ωB97X-D3(BJ) predicts that the gas-phase ligand exchange VCl4 + Zn(C2H5)2 → V(C2H5)Cl3 + Zn(C2H5)Cl has a length of the newly formed V–C bond in the first product of 1.96 Å, a MBO(V–C) for the new bond in the first product of 1.10, a q_V (Hirshfeld, product 1) of 0.33 e, a newly formed Zn–Cl bond distance in product 2 of 2.11 Å, a Mayer bond index for the Zn-Cl bond formed in the second product of 1.02 and a Hirshfeld charge on Zn in the second product of 0.50 e.